First-principles data

Task: estimate the r²SCAN result for Sc5Cu2Te (I4/mcm).
Answer: electric field gradient (EFG) V$_{zz}$ at copper nuclei 4.14 ×10²¹ V/m², EFG asymmetry (Cu) 0.37, magnitude of the Cu quadrupole coupling constant 22.0 MHz, highest NQR transition frequency for Cu 11.3 MHz, electric field gradient (EFG) V$_{zz}$ at tellurium nuclei -3.38 ×10²¹ V/m² and EFG asymmetry (Te) 0.00

Q: What does r²SCAN+U give for Cr$_{3}$Ti$_{3}$Nb$_{2}$O$_{16}$ (P1, triclinic)?
A: The electron band mass is 5.70 m0.

Task: estimate the r²SCAN+U result for BaLa$_{3}$Mn$_{4}$O$_{10}$ (Cc, monoclinic).
Answer: ΔE$_{hull}$ 34 meV atom⁻¹ and D$_{calc}$ 5.94 g cm⁻³

Task: estimate the r²SCAN result for ScTaO$_{4}$ (Pnc2, orthorhombic).
Answer: elastic stiffness constant C$_{11}$ 307 GPa, elastic stiffness constant C$_{12}$ 156 GPa, elastic stiffness constant C$_{13}$ 97.9 GPa, elastic stiffness constant C$_{22}$ 286 GPa, elastic stiffness constant C$_{23}$ 158 GPa and elastic stiffness constant C$_{33}$ 269 GPa

Q: What does r²SCAN give for Pb$_{2}$HoAl$_{3}$O$_{8}$ (Pn$\bar{3}$m, cubic)?
A: The electron band mass is 0.75 m0.

Task: estimate the r²SCAN result for ScTi$_{2}$Ni$_{3}$ (P4/mmm, tetragonal).
Answer: formation energy from the elements -0.40 eV per atom

Task: estimate the r²SCAN result for KRuIrO$_{6}$ (P312, trigonal).
Answer: effective mass of electrons in the (001) plane 10 m0 and effective electron mass in the c direction 6.4 m0

Q: What does r²SCAN+rVV10 shifted to the HSE06 gap give for BaSrGaGeN (P2$_{1}$/m, monoclinic)?
A: The long-wavelength refractive index is 3.45, the high-frequency dielectric constant is 11.9, the 589 nm refractive index is 3.32, the birefringence Δn at long wavelengths is 0.914, the birefringence at 589 nm is 0.427 and the optical absorption edge at 1 μm⁻¹ (direct transitions only) is 1.01 eV.

Task: estimate the r²SCAN with spin–orbit coupling result for K$_{2}$CaZnP$_{2}$ (Ibam, orthorhombic).
Answer: band gap E$_{g}$ including spin-orbit coupling (r2SCAN) 1.73 eV

Q: What does r²SCAN give for Sc$_{3}$Ru$_{2}$Cu (P4/mmm, tetragonal)?
A: The Sc 3d partial density of states at the Fermi level per eV per Sc atom is 0.51, the Ru 4d partial density of states at the Fermi level per eV per Ru atom is 0.29 and the Cu 3d partial density of states at the Fermi level per eV per Cu atom is 0.086.

Task: estimate the r²SCAN result for Nb$_{5}$Rh$_{6}$Cu (Immm, orthorhombic).
Answer: interband contribution to ε$_{2}$ at 3 eV 26 and interband contribution to ε$_{2}$ at 5 eV 11

Task: estimate the r²SCAN+rVV10 result for ordered Mg$_{0.5}$Cd$_{0.5}$Te (Pmn2$_{1}$, orthorhombic).
Answer: energy separation ΔE to the next valence band 0.00 eV

Task: estimate the HSE06 result for Na$_{3}$CoGa$_{3}$O$_{8}$ (R$\bar{3}$m, rhombohedral).
Answer: calculated electronic band gap 2.94 eV

Task: estimate the r²SCAN result for Hf2MoB6 (P6/mmm).
Answer: Mo magnetic moment 0.44 μ_B

Q: What does r²SCAN give for Mg$_{4}$GaSi$_{3}$ (Pmm2, orthorhombic)?
A: The calculated electronic band gap is 0.00 eV.

Task: estimate the r²SCAN+U+rVV10 result for NH4V3O7 (P-1).
Answer: elastic stiffness constant C$_{44}$ 29.7 GPa, elastic stiffness constant C$_{55}$ 34.4 GPa, elastic stiffness constant C$_{66}$ 50.9 GPa, elastic stiffness constant C$_{14}$ -10.9 GPa, elastic stiffness constant C$_{15}$ -3.6 GPa and elastic stiffness constant C$_{16}$ -4.0 GPa